## oxygen vacancy near the a-SiO2/a-InGaZnO4 interface (model 2), at a depth of 2.3 Å in amorphous InGaZnO4 from interface 1, with 1 Ga, 1 In and 1 Zn nearest neighbors
HSE06 results
remark: one site in one model; shallow levels aren't counted; the defect moves or rebonds away from this site; a lower structure may be missing
stable charge state across the a-InGaZnO4 band gap: 2 e